Relaxed structures from a DFT study of CoCl adsorbed on Si-terminated CoSi2(111) precovered with 3.6 N(CH3)2 per nm²

They can include metastable forms and reference structures, such as a clean host or a free molecule. Learned potentials proposed many of the starting structures, and made any amorphous part.

A slab (C8ClCo37H24N4Si72), relaxed in rev-vdW-DF2 with the first 54 atoms held:
146
Lattice="11.3475 0 0 -5.6737 9.8272 0 0 0 27.5" pbc="T T F"
Si 0 2.184 6
Si 3.783 2.184 6
Si 7.565 2.184 6
Si -1.891 5.46 6
Si 1.891 5.46 6
Si 5.674 5.46 6
Si -3.782 8.735 6
Si 0 8.735 6
Si 3.783 8.735 6
Co 1.891 1.092 6.772
Co 5.674 1.092 6.772
Co 9.456 1.092 6.772
Co 0 4.368 6.772
Co 3.783 4.368 6.772
Co 7.565 4.368 6.772
Co -1.891 7.643 6.772
Co 1.891 7.643 6.772
Co 5.674 7.643 6.772
Si 0 0 7.544
Si 3.783 0 7.544
Si 7.565 0 7.544
Si -1.891 3.276 7.544
Si 1.891 3.276 7.544
Si 5.674 3.276 7.544
Si -3.783 6.552 7.544
Si 0 6.552 7.544
Si 3.783 6.552 7.544
Si 1.891 1.092 9.088
Si 5.674 1.092 9.088
Si 9.456 1.092 9.088
Si 0 4.368 9.088
Si 3.783 4.368 9.088
Si 7.565 4.368 9.088
Si -1.891 7.643 9.088
Si 1.891 7.643 9.088
Si 5.674 7.643 9.088
Co 0 0 9.861
Co 3.783 0 9.861
Co 7.565 0 9.861
Co -1.891 3.276 9.861
Co 1.891 3.276 9.861
Co 5.674 3.276 9.861
Co -3.783 6.552 9.861
Co 0 6.552 9.861
Co 3.783 6.552 9.861
Si 0 2.184 10.633
Si 3.783 2.184 10.633
Si 7.565 2.184 10.633
Si -1.891 5.46 10.633
Si 1.891 5.46 10.633
Si 5.674 5.46 10.633
Si -3.782 8.735 10.633
Si 0 8.735 10.633
Si 3.783 8.735 10.633
Si 0.008 0.007 12.191
Si -1.853 3.26 12.17
Si 1.904 3.283 12.191
Si 5.663 3.261 12.171
Si -3.766 6.539 12.19
Si 0.035 6.524 12.19
Si 3.783 6.539 12.183
Si -1.865 9.822 12.183
Si 1.909 9.818 12.158
Co 7.58 2.182 12.883
Co -1.852 5.43 12.944
Co 5.664 5.44 12.946
Co -3.769 8.749 12.936
Co 0.046 8.707 12.931
Co 3.774 8.731 12.946
Co 0.03 2.191 12.993
Co 3.769 2.181 12.977
Co 1.912 5.449 13.02
Si 5.684 1.073 13.645
Si -1.873 7.637 13.636
Si 9.46 1.094 13.691
Si 7.578 4.365 13.66
Si 5.672 7.641 13.657
Si 1.894 1.089 13.78
Si 0.024 4.365 13.791
Si 3.793 4.35 13.781
Si 1.918 7.63 13.771
Si 7.534 2.182 15.097
Si -1.872 5.408 15.236
Si 5.677 5.44 15.235
Si -3.768 8.748 15.229
Si 0.091 8.721 15.213
Si 3.738 8.792 15.237
Si 3.81 2.149 15.269
Si -0.023 2.184 15.289
Si 1.934 5.489 15.316
Co 5.688 1.043 15.925
Co -1.873 7.641 15.912
Co 5.664 7.647 15.94
Co 9.42 1.137 16.008
Co 7.589 4.358 15.956
Co 1.883 1.073 16.212
Co 3.803 4.335 16.212
Co 0.041 4.377 16.239
Co 1.937 7.625 16.219
Si -3.775 6.551 16.525
Si -0.046 6.6 16.549
Si 1.91 3.248 16.557
Si 5.691 3.222 16.648
Si 5.596 9.801 16.582
Si 3.865 6.589 16.705
Si -1.789 9.757 16.655
Si 7.539 0.076 16.822
Si 9.379 3.265 16.857
Co 7.495 2.231 17.448
N 2.89 0.468 18.073
N -0.858 3.891 18.142
N 3.864 5.433 18.103
N 1.923 8.655 18.138
H -3.856 8.473 18.318
H 0.143 2.034 18.413
H 3.951 2.288 18.363
H 5.979 5.442 18.368
H 1.759 5.463 18.381
H -1.91 5.723 18.412
H -0.186 8.595 18.424
H 4.039 8.732 18.408
C -3.461 9.301 18.918
C 3.447 1.511 18.95
C -0.251 2.867 19.011
C -1.378 4.967 19.004
C 2.676 5.267 18.951
C 5.062 5.303 18.953
C 0.741 8.566 19.013
C 3.117 8.725 19.004
H 2.647 4.239 19.347
H 5.097 4.306 19.422
H 2.633 1.967 19.538
H -0.542 5.455 19.535
H -4.298 9.779 19.456
H 4.185 1.076 19.647
Cl 7.46 2.252 19.638
H 0.572 3.317 19.591
H 0.763 7.617 19.577
H 3.079 9.648 19.609
H -1.012 2.477 19.709
H -2.078 4.539 19.743
H 3.138 7.859 19.683
H -2.753 8.893 19.664
H 0.743 9.412 19.723
H 2.72 5.955 19.814
H 5.035 6.068 19.752

A slab (C8ClCo37H24N4Si72, net moment 1 μB), relaxed in rev-vdW-DF2 with the first 54 atoms held:
146
Lattice="11.3475 0 0 -5.6737 9.8272 0 0 0 27.5" pbc="T T F"
Si 0 2.184 6
Si 3.783 2.184 6
Si 7.565 2.184 6
Si -1.891 5.46 6
Si 1.891 5.46 6
Si 5.674 5.46 6
Si -3.782 8.735 6
Si 0 8.735 6
Si 3.783 8.735 6
Co 1.891 1.092 6.772
Co 5.674 1.092 6.772
Co 9.456 1.092 6.772
Co 0 4.368 6.772
Co 3.783 4.368 6.772
Co 7.565 4.368 6.772
Co -1.891 7.643 6.772
Co 1.891 7.643 6.772
Co 5.674 7.643 6.772
Si 0 0 7.544
Si 3.783 0 7.544
Si 7.565 0 7.544
Si -1.891 3.276 7.544
Si 1.891 3.276 7.544
Si 5.674 3.276 7.544
Si -3.783 6.552 7.544
Si 0 6.552 7.544
Si 3.783 6.552 7.544
Si 1.891 1.092 9.088
Si 5.674 1.092 9.088
Si 9.456 1.092 9.088
Si 0 4.368 9.088
Si 3.783 4.368 9.088
Si 7.565 4.368 9.088
Si -1.891 7.643 9.088
Si 1.891 7.643 9.088
Si 5.674 7.643 9.088
Co 0 0 9.861
Co 3.783 0 9.861
Co 7.565 0 9.861
Co -1.891 3.276 9.861
Co 1.891 3.276 9.861
Co 5.674 3.276 9.861
Co -3.783 6.552 9.861
Co 0 6.552 9.861
Co 3.783 6.552 9.861
Si 0 2.184 10.633
Si 3.783 2.184 10.633
Si 7.565 2.184 10.633
Si -1.891 5.46 10.633
Si 1.891 5.46 10.633
Si 5.674 5.46 10.633
Si -3.782 8.735 10.633
Si 0 8.735 10.633
Si 3.783 8.735 10.633
Si 3.787 0.003 12.183
Si 1.893 3.247 12.18
Si -1.858 3.279 12.192
Si 5.689 3.257 12.178
Si 0.032 6.529 12.163
Si -3.769 6.564 12.189
Si 3.801 6.557 12.171
Si -5.647 9.819 12.187
Si 1.891 9.804 12.174
Co 7.603 2.161 12.936
Co 1.932 5.428 12.926
Co 5.679 5.449 12.932
Co -1.865 5.487 12.948
Co -0.017 8.7 12.935
Co 3.792 8.744 12.944
Co 0.015 2.157 12.991
Co 3.776 2.183 12.969
Co -3.757 8.749 12.993
Si 5.686 1.072 13.636
Si 7.582 4.363 13.641
Si 0.013 4.362 13.687
Si 3.818 4.35 13.743
Si 1.893 7.635 13.661
Si 5.673 7.641 13.683
Si 1.902 1.098 13.796
Si 9.483 1.073 13.771
Si -1.896 7.643 13.781
Si 7.631 2.135 15.222
Si 1.979 5.427 15.15
Si 5.664 5.441 15.223
Si -1.85 5.509 15.246
Si -0.036 8.671 15.223
Si 3.721 8.722 15.235
Si 0.001 2.151 15.301
Si 3.787 2.211 15.263
Si -3.777 8.749 15.286
Co 5.703 1.079 15.899
Co 7.589 4.357 15.913
Co 1.846 7.611 15.947
Co 0.024 4.396 15.979
Co 5.655 7.653 15.981
Co 1.919 1.116 16.228
Co 9.477 1.07 16.189
Co 3.843 4.362 16.155
Co -1.925 7.667 16.249
Si 7.495 6.508 16.549
Si 3.871 0.068 16.57
Si 5.792 3.211 16.632
Si -1.876 3.341 16.56
Si 1.814 9.768 16.64
Si 1.872 3.33 16.69
Si 3.776 6.63 16.717
Si 5.663 9.766 16.717
Si 0.061 6.516 16.829
Co 1.952 5.463 17.499
N 0.977 0.53 18.12
N 8.448 0.489 18.081
N 4.904 3.744 18.098
N -1.04 7.155 18.128
H 7.451 2.351 18.327
H 3.804 1.947 18.36
H -0.131 2.327 18.4
H -2.092 5.323 18.4
H 5.949 5.577 18.362
H -3.618 8.547 18.378
H 3.839 8.491 18.384
H 0.055 8.959 18.406
C 7.929 1.57 18.931
C 0.508 1.639 18.968
C 4.217 2.769 18.958
C 5.43 4.816 18.956
C -1.709 6.164 18.992
C -0.466 8.195 19
C 3.349 9.283 18.963
C -4.005 9.383 18.974
H 1.365 2.203 19.371
H 2.508 0.051 19.492
H 8.756 2.03 19.498
H 3.409 3.276 19.508
H 4.6 5.287 19.506
H -2.555 6.642 19.516
H 7.19 1.17 19.65
H -1.271 8.687 19.571
H 2.562 8.814 19.579
H 4.09 9.74 19.636
H 4.933 2.345 19.688
H 6.148 4.391 19.684
Cl 1.862 5.468 19.684
H -0.991 5.779 19.737
H 0.247 7.732 19.704
H -4.699 8.986 19.739
H -0.068 1.245 19.824

A slab (C8ClCo37H24N4Si72, net moment 1 μB), relaxed in rev-vdW-DF2 with the first 54 atoms held:
146
Lattice="11.3475 0 0 -5.6737 9.8272 0 0 0 27.5" pbc="T T F"
Si 0 2.184 6
Si 3.783 2.184 6
Si 7.565 2.184 6
Si -1.891 5.46 6
Si 1.891 5.46 6
Si 5.674 5.46 6
Si -3.782 8.735 6
Si 0 8.735 6
Si 3.783 8.735 6
Co 1.891 1.092 6.772
Co 5.674 1.092 6.772
Co 9.456 1.092 6.772
Co 0 4.368 6.772
Co 3.783 4.368 6.772
Co 7.565 4.368 6.772
Co -1.891 7.643 6.772
Co 1.891 7.643 6.772
Co 5.674 7.643 6.772
Si 0 0 7.544
Si 3.783 0 7.544
Si 7.565 0 7.544
Si -1.891 3.276 7.544
Si 1.891 3.276 7.544
Si 5.674 3.276 7.544
Si -3.783 6.552 7.544
Si 0 6.552 7.544
Si 3.783 6.552 7.544
Si 1.891 1.092 9.088
Si 5.674 1.092 9.088
Si 9.456 1.092 9.088
Si 0 4.368 9.088
Si 3.783 4.368 9.088
Si 7.565 4.368 9.088
Si -1.891 7.643 9.088
Si 1.891 7.643 9.088
Si 5.674 7.643 9.088
Co 0 0 9.861
Co 3.783 0 9.861
Co 7.565 0 9.861
Co -1.891 3.276 9.861
Co 1.891 3.276 9.861
Co 5.674 3.276 9.861
Co -3.783 6.552 9.861
Co 0 6.552 9.861
Co 3.783 6.552 9.861
Si 0 2.184 10.633
Si 3.783 2.184 10.633
Si 7.565 2.184 10.633
Si -1.891 5.46 10.633
Si 1.891 5.46 10.633
Si 5.674 5.46 10.633
Si -3.782 8.735 10.633
Si 0 8.735 10.633
Si 3.783 8.735 10.633
Si 0.038 0.015 12.172
Si 3.811 0.016 12.187
Si -1.878 3.283 12.189
Si 1.928 3.267 12.188
Si 5.69 3.256 12.169
Si -3.764 6.535 12.182
Si 3.781 6.523 12.171
Si 0.026 6.553 12.196
Si 1.884 9.812 12.165
Co 7.566 2.156 12.934
Co 5.664 5.425 12.938
Co -3.737 8.73 12.938
Co 3.799 8.732 12.877
Co 0.024 2.208 12.956
Co 3.824 2.191 12.987
Co 1.903 5.431 12.985
Co -1.862 5.475 12.975
Co -0.005 8.744 12.986
Si 7.571 4.35 13.649
Si 5.697 7.628 13.615
Si 1.912 1.095 13.684
Si 9.47 1.088 13.662
Si 1.904 7.638 13.672
Si 5.691 1.094 13.78
Si 0.009 4.372 13.785
Si 3.779 4.358 13.781
Si -1.875 7.648 13.783
Si 3.828 8.719 15.096
Si 7.583 2.128 15.218
Si 0.003 2.199 15.248
Si 5.625 5.425 15.222
Si -3.771 8.73 15.231
Si 3.869 2.203 15.284
Si 1.919 5.424 15.294
Si -1.892 5.477 15.269
Si 0.012 8.781 15.282
Co 7.556 4.361 15.924
Co 5.704 7.623 15.874
Co 1.904 1.12 15.982
Co 9.467 1.057 15.962
Co 1.914 7.669 15.959
Co 5.712 1.117 16.226
Co -0.036 4.395 16.2
Co 3.762 4.365 16.227
Co -1.885 7.668 16.209
Si 9.381 3.241 16.545
Si 3.74 0.057 16.591
Si 7.478 6.499 16.637
Si 0.058 6.625 16.56
Si 3.806 6.601 16.628
Si 1.877 3.23 16.727
Si 5.753 3.321 16.707
Si -5.624 9.822 16.657
Si 1.998 9.77 16.817
Co 3.908 8.709 17.458
N 6.628 0.599 18.142
N 0.854 3.831 18.112
N 4.746 3.859 18.121
N -2.921 7.07 18.071
H -1.829 5.268 18.329
H -3.978 8.898 18.35
H -0.198 1.996 18.39
H 3.814 1.969 18.396
H 7.733 2.404 18.413
H 1.98 5.62 18.399
H 5.749 5.719 18.384
H -0.138 8.622 18.408
C -2.256 6.081 18.929
C -3.479 8.12 18.938
C 7.291 1.594 19.009
C 0.152 2.86 18.967
C 4.079 2.865 18.972
C 1.305 4.955 18.952
C 5.216 4.963 18.976
C 0.291 9.436 19.008
H 0.438 5.537 19.3
H -0.721 3.34 19.445
H 3.17 3.292 19.415
H 4.366 5.46 19.471
H -1.452 6.576 19.501
H -2.668 8.586 19.523
H 5.154 0.097 19.576
H 8.091 1.102 19.59
H -2.978 5.652 19.649
H -4.221 7.691 19.636
Cl 3.892 8.571 19.637
H 6.562 2.025 19.711
H 1.025 9.009 19.715
H 0.827 2.499 19.765
H 4.739 2.567 19.805
H 1.829 4.581 19.849
H 5.901 4.572 19.752

A slab (C8ClCo37H24N4Si72, net moment 1 μB), relaxed in rev-vdW-DF2 with the first 54 atoms held:
146
Lattice="11.3475 0 0 -5.6737 9.8272 0 0 0 27.5" pbc="T T F"
Si 0 2.184 6
Si 3.783 2.184 6
Si 7.565 2.184 6
Si -1.891 5.46 6
Si 1.891 5.46 6
Si 5.674 5.46 6
Si -3.782 8.735 6
Si 0 8.735 6
Si 3.783 8.735 6
Co 1.891 1.092 6.772
Co 5.674 1.092 6.772
Co 9.456 1.092 6.772
Co 0 4.368 6.772
Co 3.783 4.368 6.772
Co 7.565 4.368 6.772
Co -1.891 7.643 6.772
Co 1.891 7.643 6.772
Co 5.674 7.643 6.772
Si 0 0 7.544
Si 3.783 0 7.544
Si 7.565 0 7.544
Si -1.891 3.276 7.544
Si 1.891 3.276 7.544
Si 5.674 3.276 7.544
Si -3.783 6.552 7.544
Si 0 6.552 7.544
Si 3.783 6.552 7.544
Si 1.891 1.092 9.088
Si 5.674 1.092 9.088
Si 9.456 1.092 9.088
Si 0 4.368 9.088
Si 3.783 4.368 9.088
Si 7.565 4.368 9.088
Si -1.891 7.643 9.088
Si 1.891 7.643 9.088
Si 5.674 7.643 9.088
Co 0 0 9.861
Co 3.783 0 9.861
Co 7.565 0 9.861
Co -1.891 3.276 9.861
Co 1.891 3.276 9.861
Co 5.674 3.276 9.861
Co -3.783 6.552 9.861
Co 0 6.552 9.861
Co 3.783 6.552 9.861
Si 0 2.184 10.633
Si 3.783 2.184 10.633
Si 7.565 2.184 10.633
Si -1.891 5.46 10.633
Si 1.891 5.46 10.633
Si 5.674 5.46 10.633
Si -3.782 8.735 10.633
Si 0 8.735 10.633
Si 3.783 8.735 10.633
Si 7.579 0.007 12.189
Si 1.89 3.247 12.171
Si -1.865 3.277 12.196
Si 5.692 3.259 12.182
Si -0.007 6.536 12.165
Si -3.754 6.567 12.187
Si 3.821 6.566 12.172
Si -5.637 9.819 12.189
Si -1.875 9.808 12.169
Co 3.773 2.149 12.938
Co 1.908 5.456 12.877
Co 5.72 5.454 12.938
Co 0.001 8.707 12.934
Co 0.012 2.156 12.986
Co 7.595 2.199 12.975
Co -1.896 5.468 12.986
Co -3.74 8.742 12.987
Co 3.807 8.76 12.956
Si 5.68 1.075 13.65
Si 3.806 4.353 13.614
Si 0.013 4.363 13.673
Si 1.906 7.64 13.662
Si 5.695 7.646 13.684
Si 1.888 1.082 13.781
Si 9.465 1.097 13.785
Si 7.582 4.372 13.783
Si -1.874 7.645 13.781
Si 1.936 5.443 15.096
Si 3.734 2.149 15.222
Si 5.686 5.454 15.231
Si 0.018 8.679 15.217
Si 3.787 8.75 15.248
Si 0.029 2.149 15.294
Si 7.564 2.201 15.269
Si -1.878 5.505 15.282
Si -3.695 8.755 15.284
Co 5.665 1.085 15.924
Co 3.813 4.348 15.874
Co 0.024 4.395 15.96
Co 1.903 7.609 15.962
Co 5.688 7.671 15.983
Co 1.871 1.089 16.228
Co 9.42 1.12 16.2
Co 7.572 4.392 16.209
Co -1.852 7.669 16.226
Si 1.816 9.792 16.545
Si 5.588 3.223 16.636
Si -1.832 3.349 16.558
Si 1.915 3.325 16.629
Si 7.523 6.608 16.591
Si 3.862 0.044 16.708
Si 3.833 6.546 16.657
Si 5.66 9.78 16.728
Si 0.107 6.495 16.817
Co 2.017 5.434 17.458
N 2.854 0.584 18.121
N 10.31 0.556 18.112
N 6.534 3.793 18.072
N -0.937 7.15 18.142
H 7.634 1.996 18.329
H 0.095 2.341 18.398
H 3.858 2.443 18.381
H -2.034 5.349 18.407
H 5.473 5.619 18.351
H -3.754 8.523 18.398
H 3.579 8.551 18.391
H 0.165 8.958 18.416
C 7.202 2.805 18.93
C 5.971 4.841 18.94
C -0.585 1.68 18.951
C 3.326 1.689 18.975
C -1.6 6.158 19.009
C -0.273 8.144 19.011
C -3.486 9.418 18.974
C 3.931 9.415 18.968
H 9.898 2.267 19.296
H 1.281 0.02 19.42
H 8.734 0.07 19.445
H 2.477 2.187 19.47
H 8.001 3.303 19.505
H 6.78 5.307 19.527
H 6.48 2.37 19.647
H 5.228 4.409 19.634
Cl 2 5.301 19.639
H -2.407 6.647 19.581
H 0.531 7.652 19.587
H -0.864 5.727 19.711
H -1 8.57 19.717
H 4.011 1.298 19.75
H -2.824 9.12 19.805
H 4.606 9.051 19.765
H -0.065 1.307 19.851

A slab (C8Co36H24N4Si72), relaxed in rev-vdW-DF2 with the first 54 atoms held:
144
Lattice="11.3475 0 0 -5.6737 9.8272 0 0 0 27.5" pbc="T T F"
Si 0 2.184 6
Si 3.783 2.184 6
Si 7.565 2.184 6
Si -1.891 5.46 6
Si 1.891 5.46 6
Si 5.674 5.46 6
Si -3.782 8.735 6
Si 0 8.735 6
Si 3.783 8.735 6
Co 1.891 1.092 6.772
Co 5.674 1.092 6.772
Co 9.456 1.092 6.772
Co 0 4.368 6.772
Co 3.783 4.368 6.772
Co 7.565 4.368 6.772
Co -1.891 7.643 6.772
Co 1.891 7.643 6.772
Co 5.674 7.643 6.772
Si 0 0 7.544
Si 3.783 0 7.544
Si 7.565 0 7.544
Si -1.891 3.276 7.544
Si 1.891 3.276 7.544
Si 5.674 3.276 7.544
Si -3.783 6.552 7.544
Si 0 6.552 7.544
Si 3.783 6.552 7.544
Si 1.891 1.092 9.088
Si 5.674 1.092 9.088
Si 9.456 1.092 9.088
Si 0 4.368 9.088
Si 3.783 4.368 9.088
Si 7.565 4.368 9.088
Si -1.891 7.643 9.088
Si 1.891 7.643 9.088
Si 5.674 7.643 9.088
Co 0 0 9.861
Co 3.783 0 9.861
Co 7.565 0 9.861
Co -1.891 3.276 9.861
Co 1.891 3.276 9.861
Co 5.674 3.276 9.861
Co -3.783 6.552 9.861
Co 0 6.552 9.861
Co 3.783 6.552 9.861
Si 0 2.184 10.633
Si 3.783 2.184 10.633
Si 7.565 2.184 10.633
Si -1.891 5.46 10.633
Si 1.891 5.46 10.633
Si 5.674 5.46 10.633
Si -3.782 8.735 10.633
Si 0 8.735 10.633
Si 3.783 8.735 10.633
Si 3.783 0.013 12.183
Si 1.885 3.25 12.184
Si -1.868 3.278 12.19
Si 5.683 3.26 12.181
Si 0.024 6.534 12.174
Si -3.78 6.564 12.187
Si 3.795 6.561 12.175
Si -5.647 9.819 12.184
Si 1.885 9.814 12.173
Co 7.595 2.166 12.938
Co 1.926 5.435 12.927
Co 5.667 5.449 12.936
Co -1.877 5.483 12.943
Co -0.018 8.711 12.933
Co 3.788 8.754 12.933
Co 0.005 2.155 12.983
Co 3.77 2.195 12.973
Co -3.756 8.75 12.992
Si 1.892 7.638 13.65
Si 5.679 1.081 13.65
Si 0.009 4.364 13.67
Si 7.572 4.365 13.652
Si 5.671 7.645 13.673
Si 1.897 1.099 13.791
Si 9.472 1.08 13.766
Si 3.796 4.363 13.758
Si -1.896 7.641 13.773
Si 7.613 2.137 15.219
Si 1.952 5.442 15.202
Si 5.649 5.449 15.226
Si -1.874 5.504 15.236
Si -0.048 8.689 15.218
Si 3.724 8.742 15.217
Si -0.017 2.139 15.29
Si 3.775 2.216 15.266
Si -3.767 8.747 15.287
Co 5.686 1.096 15.925
Co 7.561 4.355 15.932
Co 1.849 7.632 15.939
Co -0.001 4.381 15.959
Co 5.652 7.66 15.961
Co 1.91 1.124 16.215
Co 9.463 1.07 16.198
Co 3.802 4.38 16.208
Co -1.906 7.65 16.236
Si 3.859 0.06 16.583
Si -1.896 3.339 16.554
Si 1.839 3.37 16.61
Si 7.49 6.519 16.563
Si 3.735 6.626 16.605
Si 1.797 9.777 16.644
Si 5.771 3.221 16.66
Si 0.103 6.486 16.733
Si 5.659 9.766 16.705
N 0.972 0.531 18.117
N 8.446 0.492 18.085
N 4.785 3.817 18.071
N -0.953 7.084 18.1
H 7.461 2.359 18.336
H 5.84 5.646 18.334
H 3.704 2.011 18.351
H -0.152 2.313 18.385
H -2.024 5.265 18.356
H -3.629 8.546 18.376
H 3.811 8.482 18.367
H 0.123 8.895 18.383
C 7.931 1.571 18.938
C 4.104 2.848 18.937
C 5.303 4.894 18.924
C 0.488 1.632 18.959
C -1.635 6.099 18.952
C -0.402 8.132 18.971
C 3.356 9.289 18.955
C -4.009 9.387 18.97
H 1.34 2.2 19.366
H 4.463 5.389 19.443
H 2.51 0.05 19.483
H 8.759 2.023 19.51
H 3.275 3.351 19.465
H -2.478 6.581 19.478
H -1.216 8.62 19.532
H 2.577 8.846 19.603
H 4.125 9.736 19.603
H 7.184 1.173 19.652
H 4.809 2.448 19.692
H 5.995 4.479 19.682
H -0.932 5.697 19.707
H 0.307 7.688 19.696
H -4.702 8.994 19.74
H -0.089 1.234 19.815
